Calculated properties

Calculations on ZrSSe in P-6m2 with vdW-DF-cx (remark: doubtful: it includes the strain energy of another functional's geometry) yield a formation energy from the elements of -1.36 eV per atom.
Calculations on Al8Co3Ir5 in Pmmm, No. 47 with PBEsol yield a magnetic moment per atom of 0.05 μ_B/atom.
Calculations on SiSn in P-3m1, No. 164 with MS2 yield a mean Fermi speed of 4.757 10⁵ m/s.
With r2SCAN, we obtain for β-Si3N4 in P63/m (at 5 GPa) a calculated direct gap Eg,dir of 5.271 eV. In the lab, Si3N4 (c (cubic), Fd-3m) at ambient pressure shows a band gap of 4.8 eV.
With MACE-MPA-0 (machine-learned potential), we obtain for K2NiF4-type RuBa2O4 (uniaxial [100] strain of +1%) an energy difference ΔE with respect to the unstrained lattice of 0.444 meV atom⁻¹ and a uniaxial stress σ (positive in tension) of 0.891 GPa.
With SevenNet-0 (machine-learned potential), we obtain for Al5P4As in I-4m2 an average volume per atom of 21.3 Å^3/atom.
With PBE+D3(BJ), we obtain for TiWS2Te2 in P-6m2, No. 187 an average volume per atom of 20.8 Å^3/atom.
Calculations on MoNbN2 in Pmm2, No. 25 (-2.4% equibiaxial strain in (001)) with PBEsol yield a lattice constant a of 2.765 Å, a lattice parameter b of 2.817 Å, a c lattice constant of 5.077 Å, a ρ of 9.108 g/cm^3, a mean distance to the closest neighbouring atom of 2.151 Å and a minimum distance from N to its nearest neighbors of 2.145 Å.
With HSE03, we obtain for a 2D sheet of nickelous oxide (in-plane strain: -0.75%, biaxial) (remark: doubtful: the cells may be in different spin or electronic states, so their differences needn't come from the stated change) a largest single-site spin moment (m_max) of 0.016 μ_B.
Calculations on Ti2ZrPb3O9 in Pmm2, No. 25 (ε_biax = +3% in the (100) plane, all other strains zero) with LDA (remark: doubtful) yield an electron effective mass m* of 1.12 mₑ.
Calculations on Pd15Mn5B in P4mm, No. 99 with PBE yield a formation energy from the elements of -0.23 eV per atom.
With PBE+D3(BJ), we obtain for Sn4S4Se3Te in P3m1, No. 156 (uniaxial [11-20] strain of +2%) a lattice constant a of 3.772 Å, a c lattice constant of 23.82 Å, a ρ of 5.403 g/cm^3, a mean distance to the closest neighbouring atom of 2.662 Å, a minimum distance from Se to its nearest neighbors of 2.695 Å and a longest Se–neighbour distance in the first coordination sphere of 2.737 Å.
With PBE+D3(BJ), we obtain for SrPbPI in Pmm2 (remark: without LO-TO splitting) a highest optical phonon frequency at Γ of 272 cm^-1.
With rSCAN, we obtain for Mg6As3Bi in R-3m, No. 166 (-1.5% equibiaxial strain in (0001)) a mean density of states in a window of roughly ±0.2 eV centred on EF of 0.036 states/eV per atom.
Calculations on Hf2Ti7 in Amm2 (+1% uniaxial strain along [100]) with PBE yield an average volume per atom of 18.6 Å^3/atom.
With PBE, we obtain for WMoS6 in P4/mmm a mean density of states in a window of roughly ±0.2 eV centred on EF of 0.659 states/eV per atom.
With PBE+rVV10L+U, we obtain for AsCoO3 in P4mm, No. 99 (at a pressure of 5 GPa) (remark: doubtful: the gap is so narrow that the bands may be crossed or inverted) a calculated direct gap Eg,dir of 0.568 eV.
Calculations on AlLiPBr in R3m, No. 160 with PET-OMAD-S (machine-learned potential) yield an average volume per atom of 23.5 Å^3/atom.
With MACE-MPA-0 (machine-learned potential), we obtain for NbTa2PN2 in Pm, No. 6 an average volume per atom of 13.5 Å^3/atom.
Calculations on tetragonal barium metatitanate (uniaxial [001] strain of -1.2%) with PBE yield a lattice constant a of 4.007 Å, a c lattice constant of 4.177 Å, a ρ of 5.775 g/cm^3, a mean distance to the closest neighbouring atom of 2.097 Å, a minimum distance from Ti to its nearest neighbors of 1.822 Å and a longest Ti–neighbour distance in the first coordination sphere of 2.012 Å. Measurements on unstrained BaTiO3 (perovskite, P4mm) find a density of 6.02 g/cm³. Measurements on unstrained BaTiO3 (tetragonal, P4mm) find a = 3.98, c = 4.03 Å.
With r2SCAN+rVV10, we obtain for eta-Hf3N2 in R-3m a mean density of states in a window of roughly ±0.2 eV centred on EF of 0.254 states/eV per atom.
Calculations on PdCo in P3m1, No. 156 (-1% equibiaxial strain in (11-20)) with MEAM (force field) yield an energy difference ΔE with respect to the unstrained lattice of 2.745 meV atom⁻¹ and a mean biaxial stress (tension positive) of -3.359 GPa.
With HSE06@PBE, we obtain for Ca2F3Cl in R3m, No. 160 a calculated direct gap Eg,dir of 7.295 eV.
With LDA, we obtain for wurtzite aluminium nitride a reciprocal of the direction-averaged inverse hole effective mass of 0.679 mₑ, a GH of 128.0 GPa, an E_VRH of 317.4 GPa, a single-crystal elastic constant C11 of 393.9 GPa and a single-crystal elastic constant C12 of 133.2 GPa. In the lab, AlN (P63mc) shows a shear modulus of 131 GPa, a Young's modulus of 308 GPa (hexagonal, ceramic), a C11 of 410 GPa (wurtzite, 300 K) and a C12 of 148.5 GPa (single crystal, ultrasonic pulse-echo).